* tetragonal TaGeSi [#123], at the lattice parameters of WGeSi: GGA-PBEsol density of states within about 0.2 eV of the Fermi level 0.252 states/eV per atom
* TiYAl2O6 [P-3m1], +2.25% shear strain between [1-100] and [0001]: GGA-PBE (remark: doubtful: the average over energy may be far from the value at the Fermi level itself, and can even change the other way) density of states within about 0.2 eV of the Fermi level 0.267 states/eV per atom
* tetragonal V2O2Te [#109]: SCAN density of states within about 0.2 eV of the Fermi level 0.717 states/eV per atom, spin polarisation near the Fermi level 67.18 %, largest spin moment on one atom 1.691 μB
* tetragonal Ba2SbI [#123], biaxially strained by +2.4% in the (001) plane: GGA-PBE (remark: doubtful) density of states within about 0.2 eV of the Fermi level 0.123 states/eV per atom
* Pt3NiGeSi3 [Pm]: GGA-PBE density of states within about 0.2 eV of the Fermi level 0.306 states/eV per atom
* tetragonal NbZrO4 [#115], biaxially strained by +1.2% in the (001) plane: GGA-PBEsol (remark: doubtful: the average over energy may be far from the value at the Fermi level itself, and can even change the other way) density of states within about 0.2 eV of the Fermi level 0.633 states/eV per atom
* Nb3S4Se2, nanosheet: GGA-PBE density of states within about 0.2 eV of the Fermi level 0.779 states/eV per atom
* gamma-TiAl [P4/mmm]: GGA-PBEsol density of states within about 0.2 eV of the Fermi level 0.917 states/eV per atom, mean Fermi velocity 3.657 10⁵ m/s, shear modulus (Hill average) 71.05 GPa, Young's modulus (Hill average) 178.2 GPa, Poisson's ratio (Hill average) 0.254, longitudinal speed of sound in a polycrystal 7.392 km/s; vs experimental value: TiAl (γ, P4/mmm): shear modulus 70.1 GPa, Young's modulus 185 GPa (298 K), Poisson's ratio 0.238
* monoclinic Au3CuSn4 [#10], ε_[001] = -3%, uniaxial: DFT-LDA density of states within about 0.2 eV of the Fermi level 0.308 states/eV per atom, energy relative to the unstrained cell 4.591 meV/atom, uniaxial stress, positive in tension -2.517 GPa
* monoclinic CoNi3GeSi3 [#6]: GGA-PBEsol density of states within about 0.2 eV of the Fermi level 0.278 states/eV per atom
* orthorhombic HfTiGe2 [#65]: vdW-DF-C09 density of states within about 0.2 eV of the Fermi level 0.465 states/eV per atom, mean Fermi velocity 3.725 10⁵ m/s
* orthorhombic ScTaB2 [#31], ε_[010] = +1.5%, uniaxial: GGA-PBEsol density of states within about 0.2 eV of the Fermi level 0.514 states/eV per atom, energy relative to the unstrained cell 2.757 meV/atom, uniaxial stress, positive in tension 5.028 GPa
* monoclinic ZrNbC [#10]: DFT-LDA density of states within about 0.2 eV of the Fermi level 0.647 states/eV per atom
* CaMn2Sb2 [P-3m1], -1.6% biaxial strain in the (0001) plane: GGA-PBEsol (remark: doubtful) density of states within about 0.2 eV of the Fermi level 0.359 states/eV per atom
* trigonal WMo2CrN4 [#156], biaxially strained by -1% in the (0001) plane: LDA (VWN) (remark: doubtful) density of states within about 0.2 eV of the Fermi level 0.487 states/eV per atom
* TaNbN [Cm], +0.8% biaxial strain in the (001) plane: LAK density of states within about 0.2 eV of the Fermi level 0.335 states/eV per atom
* TaRhCo2 [P4/mmm]: GGA-PBEsol density of states within about 0.2 eV of the Fermi level 0.849 states/eV per atom, mean Fermi velocity 3.061 10⁵ m/s, shear modulus (Hill average) 153.1 GPa, Young's modulus (Hill average) 388.1 GPa, elastic constant C11 430.1 GPa, elastic constant C12 219.9 GPa
* InBi [P4/mmm]: TPSS density of states within about 0.2 eV of the Fermi level 0.536 states/eV per atom, mean Fermi velocity 9.694 10⁵ m/s
* NiO, nanosheet, in-plane εxx = εyy = +0.75%: GGA-PBEsol density of states within about 0.2 eV of the Fermi level 0.699 states/eV per atom, spin polarisation near the Fermi level -40.02 %, largest spin moment on one atom 0.863 μB, energy relative to the unstrained cell 2.715 meV/atom, mean in-plane stress, positive in tension 1.659 N/m
* ZrTaSiGe [Pmm2], at 16 GPa: LDA+SOC density of states within about 0.2 eV of the Fermi level 0.442 states/eV per atom
* PbSi4C3Ge2 [R3m]: r²SCAN density of states within about 0.2 eV of the Fermi level 0.140 states/eV per atom
* monoclinic Ag2In3 [#12], under 1 GPa: DFT-LDA (remark: doubtful: the k-mesh, or the interpolation on it, may be too coarse) density of states within about 0.2 eV of the Fermi level 0.353 states/eV per atom
* tetragonal ZnSbAsO [#129]: GGA-PBEsol density of states within about 0.2 eV of the Fermi level 0.147 states/eV per atom
* orthorhombic Mg3Sb2As2P2 [#35], +1% [010] uniaxial strain, lateral dimensions fixed: r²SCAN density of states within about 0.2 eV of the Fermi level 0.222 states/eV per atom, energy relative to the unstrained cell 0.453 meV/atom, uniaxial stress, positive in tension 0.634 GPa